formula & theory & result \\
\hline
complex of one Sc impurity and an adjacent vacancy (CN = 4 vacant site) in polar-phase HfO$_2$ with Δμ(O) = −3 eV & our DFT code (r²SCAN, Freysoldt) & relaxation energy of the first electron 1.11 eV; optical depth of the first electron 3.14 eV; correlation energy U 0.345 eV; binding energy 0.613 eV \\
threefold oxygen vacancy next to both dopants in (Ga, La) co-doped ZrO$_2$ at Δμ(O) = −2 eV & our DFT code (r²SCAN, Freysoldt) & relaxation energy of the first electron 1.21 eV; optical depth of the first electron 1.72 eV; binding energy 2.49 eV \\
uncomplexed gallium point defect in Y$_2$O$_3$ with μ(O) at −3 eV relative to its reference & VASP (PBEsol, Makov-Payne) & relaxation energy of the first electron 1.14 eV; optical depth of the first electron 1.38 eV; correlation energy U -0.564 eV; binding energy 0.000 eV \\